We ran PBE on the point defect V_Na (q = 0) (site 1 of 3) in ReNa₅O₆ (space group C2/m) (36-atom cell) and found that its total spin magnetic moment of the cell is 0.999 Bohr magnetons and its maximum site-projected spin moment is 0.126 Bohr magnetons. When Li4SeS3 (space group P3m1) is calculated with LDA, the hole effective mass mh* harmonically averaged over directions is 0.712 m_e and the mixing energy relative to LiS and LiSe in the P63/mmc structure is 8.252 meV atom⁻¹. When the (110) surface of rock-salt InN (space group Fm-3m) (11.5 Å film) is calculated with PBEsol, the work function Φ is 4.51 eV. We ran LDA on the point defect P_O (next to 2 Al and 1 Sc) in Al₂ScGaO₆ (space group Imm2) (1 in 24) and found that its total spin magnetic moment of the cell is 1 Bohr magnetons and its maximum site-projected spin moment is 0.621 Bohr magnetons.